Computed values

Compound, Case, Theory, Remark, Triplet-to-singlet electronic energy change [eV]
gaseous GeN⁺, "triplet, cation of: germanium mononitride", r²SCAN-D4//ωB97X-D3(BJ), "the singlet is spin-contaminated, so the true gap is probably about twice this", 0.38
gaseous Ir(NMe2)2⁺, "triplet, cation of: bis(dimethylamido)iridium", PBE0-D3(BJ)//ωB97X-D3(BJ), "the singlet is spin-contaminated, so the true gap is probably about twice this; a ground state's spin is unsure", 0.09
gaseous Zr(OH)2, name: dihydroxozirconium, B2GP-PLYP-D3(BJ)//ωB97X-D3(BJ), "the singlet is spin-contaminated, so the true gap may differ much; a ground state's spin is unsure", 0.05
gaseous IrI2⁺, "triplet, cation of: iridium diiodide", ωB97M-V//ωB97X-D3(BJ), "the singlet is spin-contaminated, so the true gap is probably about twice this; a ground state's spin is unsure", 0.21